Computed values

Compound & System & Method & Remark & Activation barrier (from the adsorbed state) [eV] & Transition-state energy (relative to the separated reactants) [eV] & Overall barrier (largest rise from any state to a later one) [eV] \\
\hline
Si(111), with one F on each top Si atom & etch step (*Si)3SiF + CF3(g) → (*Si)2SiF(CF3) + *Si• (CF3• breaking the Si-Si back bond), 1.15 nm² cell & rev-vdW-DF2//r²SCAN+rVV10 & r2SCAN+rVV10 missed its lab check on barriers; semilocal DFT tends to lower or remove radicals' barriers & 0.60 & 0.47 & 0.60 \\